First-principles data

| formula | system | theory | remark | net s spin on the atom (in its PAW sphere) [electrons] | net p spin on the atom (in its PAW sphere) [electrons] |
|---|---|---|---|---|---|
| amorphous InGaZnO4 (cooled at 270 K/ps) | O atom (neighbours Ga at 1.86 Å (which has 4 O), In at 2.04 Å (3 O), Zn at 2.06 Å (4 O); 2.55 Å from the defect) at an O vacancy holding one H (charge 0; as H on metal; the missing O was bonded to 2 In, 1 Ga and 1 Zn; nearest metals Ga at 1.8 Å, Zn at 1.8 Å, In at 2.3 Å, In at 3.5 Å and In at 3.6 Å) | r²SCAN | a learned potential made the glass; this form is never the stable one in HSE06 | 0.005 | 0.091 |